First-principles data

exchange reaction WF6(g) + TiCl4(g) → WClF5(g) + TiCl3F(g); r2SCAN-D4//ωB97X-D3(BJ) (remark: not checked against measurements); transition-state enthalpy at 298 K (relative to the separated reactants, singlet path, step 2 of 2) 56.1 kJ/mol
the gas-phase oxidative addition Ru(C2H5)Cp(CO) + CH4 → RuH(C2H5)(CH3)Cp(CO); PW6B95-D3(BJ)//ωB97X-D3(BJ) (remark: the same calculation in ωB97M-V missed its lab check on activation energies; a lower saddle may exist); transition-state enthalpy at 298 K (relative to the separated reactants, singlet path, step 2 of 2) 80.1 kJ/mol
the gas-phase silylation PtCl2(CO)2 + SiH4 → Pt(SiH3)Cl(CO)2 + HCl; CCSD(T)//ωB97X-D3(BJ) (remark: not checked against measurements; its basis overbinds saddles with such heavy atoms, so the barrier is probably too low); transition-state enthalpy at 298 K (relative to the separated reactants, singlet path, step 2 of 2) 87.9 kJ/mol
gas-phase ligand exchange Pt(acac)2 + Si2H6 → PtH(acac) + CH3C(O)CHC(CH3)OSiH2SiH3, acac: acetylacetonate; PBE0-D3(BJ)//ωB97X-D3(BJ) (remark: not checked against measurements); transition-state enthalpy at 298 K (relative to the separated reactants, singlet path, step 1 of 2) 90.3 kJ/mol